Within r²SCAN, a (010)-oriented surface of Y$_{2}$ZnSn intermetallic in P2$_{1}$/m (slab thickness = 4.2 Å) is found to have a DOS within ~0.2 eV of E$_{F}$ of 1.320 states/eV per atom. Within mBEEF, a 2D sheet of MoVTe$_{4}$ (molybdenum vanadium telluride) in Cm (layer count 3) is found to have a DOS within ~0.2 eV of E$_{F}$ of 0.465 states/eV per atom. Within r2SCAN+rVV10, Fe$_{5}$PtPd$_{3}$Ni intermetallic in P4mm is found to have a DOS within ~0.2 eV of E$_{F}$ of 0.647 states/eV per atom, a DOS spin polarization near E$_{F}$ of -59.13 % and a maximum atom-resolved spin moment of 3.258 μB. TaSn$_{2}$Se$_{6}$ (tantalum tin selenide) in C2/m was studied in MS-PBEl, where its DOS within ~0.2 eV of E$_{F}$ equals 0.196 states/eV per atom. Within HSE03, a (110)-oriented surface of PdNi$_{2}$Al$_{3}$ intermetallic in P4/mmm (slab thickness = 8.2 Å) (remark: doubtful) is found to have a DOS within ~0.2 eV of E$_{F}$ of 0.346 states/eV per atom. Within GGA-PBEsol, CoPd$_{3}$Ni$_{3}$ intermetallic in R3m is found to have a DOS within ~0.2 eV of E$_{F}$ of 1.433 states/eV per atom, a DOS spin polarization near E$_{F}$ of -65.74 % and a maximum atom-resolved spin moment of 1.819 μB. A (001)-oriented surface of SbTeTi in Immm (slab thickness = 12.9 Å) was studied in GGA-PBEsol, where its DOS within ~0.2 eV of E$_{F}$ equals 0.681 states/eV per atom. Within optB88-vdW, Ir$_{3}$Co intermetallic in P-6m2 is found to have a DOS within ~0.2 eV of E$_{F}$ of 1.163 states/eV per atom, a Fermi velocity averaged over the Fermi surface of 4.004 10⁵ m/s, a DOS spin polarization near E$_{F}$ of 5.04 % and a maximum atom-resolved spin moment of 1.493 μB. A (111)-oriented surface of Rh$_{3}$Ga intermetallic in Pm-3m (slab thickness = 13.1 Å) was studied in r2SCAN+SOC, where its DOS within ~0.2 eV of E$_{F}$ equals 1.156 states/eV per atom. A (100) film of Ta2WMo6 (about 12 Å thick (on the ordered crystal's own axes), with Nb for the outermost Mo) was studied in HISS+SOC, where its DOS within ~0.2 eV of E$_{F}$ equals 0.401 states/eV per atom. Within GGA-PBEsol, a (110)-oriented surface of MoNiAu$_{2}$ intermetallic in P4mm (slab thickness = 7.8 Å) is found to have a DOS within ~0.2 eV of E$_{F}$ of 0.724 states/eV per atom. Within LDA, the (100) surface of TaGeSb in P4/nmm (9.3 Å film) is found to have a DOS within ~0.2 eV of E$_{F}$ of 0.613 states/eV per atom. A (100)-oriented surface of RhPt$_{5}$ intermetallic in Cmmm (slab thickness = 9.7 Å) was studied in r2SCAN+SOC, where its DOS within ~0.2 eV of E$_{F}$ equals 1.626 states/eV per atom. A 2D sheet of TaTe$_{5}$ (tantalum telluride) in Cmcm (layer count 2) was studied in v2-sregTM, where its DOS within ~0.2 eV of E$_{F}$ equals 0.439 states/eV per atom. Within HSE, Mg$_{3}$AuZn$_{2}$ intermetallic in P4/mmm is found to have a DOS within ~0.2 eV of E$_{F}$ of 0.236 states/eV per atom. The (110) surface of Ti2Nb2In in C2/m (12.7 Å film) was studied in r²SCAN, where its DOS within ~0.2 eV of E$_{F}$ equals 1.237 states/eV per atom. The (010) surface of ScRhGe in Pnma (4.1 Å film) was studied in EV93, where its DOS within ~0.2 eV of E$_{F}$ equals 0.822 states/eV per atom. A (11-20)-oriented surface of Hf$_{2}$ZrTiN$_{4}$ (hafnium zirconium titanium nitride) in R-3m (slab thickness = 6.3 Å) was studied in optPBE-vdW (remark: doubtful), where its DOS within ~0.2 eV of E$_{F}$ equals 0.560 states/eV per atom. Au3Ag4In2 in C2/m was studied in HSEsol+SOC, where its DOS within ~0.2 eV of E$_{F}$ equals 0.267 states/eV per atom. A (100)-oriented surface of Ca$_{2}$MgNi$_{2}$ intermetallic in Immm (slab thickness = 8.3 Å) was studied in r2SCAN+rVV10, where its DOS within ~0.2 eV of E$_{F}$ equals 0.598 states/eV per atom. C$_{2}$GeHf$_{4}$P in P-6m2 was studied in HSE, where its DOS within ~0.2 eV of E$_{F}$ equals 0.251 states/eV per atom. Within vdW-DF3-opt2, Ca3AgIn2 in P4/mmm (remark: doubtful) is found to have a DOS within ~0.2 eV of E$_{F}$ of 0.513 states/eV per atom. A (100)-oriented surface of Ir$_{8}$Co intermetallic in I4/mmm (slab thickness = 8.0 Å) was studied in r2SCAN+rVV10, where its DOS within ~0.2 eV of E$_{F}$ equals 1.101 states/eV per atom, its DOS spin polarization near E$_{F}$ equals -3.28 % and its maximum atom-resolved spin moment equals 1.968 μB. Within HSE, a (110)-oriented surface of NbRu$_{2}$Fe intermetallic in P4/mmm (slab thickness = 11.0 Å) is found to have a DOS within ~0.2 eV of E$_{F}$ of 0.414 states/eV per atom, a DOS spin polarization near E$_{F}$ of 1.57 % and a maximum atom-resolved spin moment of 3.656 μB.